{"compound": "chromium telluride (CrTe5)", "space_group": "P2/m", "system": "orbitals: Cr Te", "method": "r²SCAN+rVV10", "share of Cr s in the states at a free layer's Fermi level [%]": 0.00, "share of Cr d in the states at a free layer's Fermi level [%]": 10, "share of Te s in the states at a free layer's Fermi level [%]": 6, "share of Te p in the states at a free layer's Fermi level [%]": 82}